ScNb2O6 (No. 14) was studied in r2SCAN meta-GGA, where its electrons per atom (filled shells, Sc 3d) equals 1.1, its band centre from the Fermi level (filled shells, Sc 3d) equals -6.14 eV, its electrons per atom (filled shells, Nb 4d) equals 2.6, its band centre from the Fermi level (filled shells, Nb 4d) equals -6.33 eV, its electrons per atom (filled shells, O 2p) equals 4.9 and its band centre from the Fermi level (filled shells, O 2p) equals -5.76 eV.
Within r2SCAN meta-GGA, Pb4IF7 (No. 63) is found to have an electrons per atom (filled shells, Pb 6s) of 1.9, a band centre from the valence band top (filled shells, Pb 6s) of -5.58 eV, an electrons per atom (filled shells, Pb 6p) of 0.8, a band centre from the valence band top (filled shells, Pb 6p) of -3.93 eV, an electrons per atom (filled shells, I 5p) of 5.4 and a band centre from the valence band top (filled shells, I 5p) of -0.77 eV.
Within r2SCAN meta-GGA, IrInGe (No. 62) is found to have an electrons per atom (filled shells, Ir 5d) of 8.1, a band centre from the Fermi level (filled shells, Ir 5d) of -3.27 eV, an electrons per atom (filled shells, In 5s) of 1.1, a band centre from the Fermi level (filled shells, In 5s) of -6.09 eV, an electrons per atom (filled shells, In 5p) of 1.9 and a band centre from the Fermi level (filled shells, In 5p) of -4.54 eV.
Within r2SCAN meta-GGA, CaCu6Ga4 (No. 187) is found to have an electrons per atom (filled shells, Cu 3d) of 9.7, a band centre from the Fermi level (filled shells, Cu 3d) of -3.38 eV, an electrons per atom (filled shells, Ga 4s) of 1.4, a band centre from the Fermi level (filled shells, Ga 4s) of -6.63 eV, an electrons per atom (filled shells, Ga 4p) of 2.7 and a band centre from the Fermi level (filled shells, Ga 4p) of -3.30 eV.
Within r2SCAN+rVV10, Ga7AlSb8 (No. 216) is found to have an electrons per atom (filled shells, Ga 4s) of 1.1, a band centre from the valence band top (filled shells, Ga 4s) of -7.00 eV, an electrons per atom (filled shells, Ga 4p) of 2.0, an electrons per atom (filled shells, Al 3p) of 1.9, an electrons per atom (filled shells, Sb 5s) of 1.4 and a band centre from the valence band top (filled shells, Sb 5s) of -9.67 eV.
Within r2SCAN+rVV10, Tl6CdI2Br6 (No. 225) is found to have an electrons per atom (filled shells, Tl 6s) of 2.0, a band centre from the valence band top (filled shells, Tl 6s) of -4.02 eV, an electrons per atom (filled shells, Tl 6p) of 0.8, an electrons per atom (filled shells, Cd 4d) of 10, a band centre from the valence band top (filled shells, Cd 4d) of -7.85 eV and an electrons per atom (filled shells, I 5p) of 5.2.
Within r2SCAN meta-GGA, Sc2Zn5In (No. 63) is found to have an electrons per atom (filled shells, In 5p) of 3.2 and a band centre from the Fermi level (filled shells, In 5p) of -2.36 eV.
Within r2SCAN+rVV10, In2Bi (No. 63) is found to have an electrons per atom (filled shells, In 5s) of 1.3, a band centre from the Fermi level (filled shells, In 5s) of -4.88 eV, an electrons per atom (filled shells, In 5p) of 1.7, an electrons per atom (filled shells, Bi 6s) of 1.7, a band centre from the Fermi level (filled shells, Bi 6s) of -10.73 eV and an electrons per atom (filled shells, Bi 6p) of 3.1.
Within r2SCAN meta-GGA, Cu2(CH4N2S)(CN)2 (No. 4) is found to have an electrons per atom (filled shells, H 1s) of 0.5, a band centre from the valence band top (filled shells, H 1s) of -9.25 eV, an electrons per atom (filled shells, S 3p) of 4.5 and a band centre from the valence band top (filled shells, S 3p) of -3.78 eV.
Tl3AgPu2Se6 (No. 12) was studied in r2SCAN+rVV10, where its electrons per atom (filled shells, Tl 6s) equals 1.9, its band centre from the valence band top (filled shells, Tl 6s) equals -4.27 eV, its electrons per atom (filled shells, Tl 6p) equals 1.0, its electrons per atom (filled shells, Ag 4d) equals 9.8, its band centre from the valence band top (filled shells, Ag 4d) equals -3.20 eV and its electrons per atom (filled shells, Pu 6d) equals 2.3.
CaLa2YCo (No. 123) was studied in r2SCAN meta-GGA, where its electrons per atom (filled shells, Co 3d) equals 7.9 and its band centre from the Fermi level (filled shells, Co 3d) equals -1.88 eV.
Within r2SCAN meta-GGA, Zr2GeTe (No. 160) is found to have an electrons per atom (filled shells, Te 5s) of 1.7, a band centre from the Fermi level (filled shells, Te 5s) of -12.62 eV, an electrons per atom (filled shells, Te 5p) of 4.4 and a band centre from the Fermi level (filled shells, Te 5p) of -4.32 eV.